Calculated properties

* short-circuited Mo(110)/Hf$_{0.5}$Zr$_{0.5}$O$_{2}$(001)/Mo(110) capacitor with a polar Pca2_1 film, abrupt single-domain model, ordered alloy of 8 cation layers, bcc Mo coherently strained to the film, cubic fluorite as the polarization reference, 1/2 ML of F added at the top interface (1 ML = one per outermost cation): LDA on r²SCAN+rVV10 geometries (remark: not checked against measurements) difference in average electron barrier height of the two interfaces (polarization up minus down) 0.23 eV, [E(P↑) − E(P↓)]/A -0.15 J m-2
* a shorted capacitor of polar (Pca21) Hf0.5Zr0.5O2 (001) between Ti-ended TiN(111) electrodes, 8 cation planes thick, ordered alloy, rock-salt TiN strained to fit the film, abrupt single-domain model, polarization counted from cubic fluorite, with 1 O added for each outermost cation at its top interface: r²SCAN+rVV10 (remark: not checked against measurements; a band edge is near the Fermi level in r2SCAN+rVV10, so carriers may spill into the film) difference in average electron barrier height of the two interfaces (polarization up minus down) -0.39 eV
* a shorted capacitor of polar (Pca21) Hf0.5Zr0.5O2 (001) between W(110) electrodes, 8 cation planes thick, ordered alloy, bcc W strained to fit the film, abrupt single-domain model, polarization counted from cubic fluorite, with Ti in place of all the outermost cations at its top interface: r²SCAN+rVV10 (remark: not checked against measurements) difference in average electron barrier height of the two interfaces (polarization up minus down) -0.06 eV, [E(P↑) − E(P↓)]/A -0.62 J m-2, top-electrode voltage at which both polarization states are equally stable (to first order) 0.53 V